Calculated properties

Within HSE, Ge on the B site in BaB2VO6 (R-3) (1 in 8) (remark: doubtful) is found to have a calculated largest gap near E_F of 1.436 eV. La2MgSiO6 (I4/m) was studied in HSE, where its calculated largest gap near E_F equals 4.914 eV and its calculated HOMO-LUMO energy gap ΔE_HL equals 4.914 eV. Within HISS+SOC, LaAsO4 (I41/a) is found to have a calculated largest gap near E_F of 7.560 eV and a calculated HOMO-LUMO energy gap ΔE_HL of 7.560 eV. F on the O site in Rb2Cs2OBr2 (I4/mmm) (1 in 5) was studied in GGA-PBEsol, where its calculated largest gap near E_F equals 1.030 eV and its calculated HOMO-LUMO energy gap ΔE_HL equals 0.000 eV.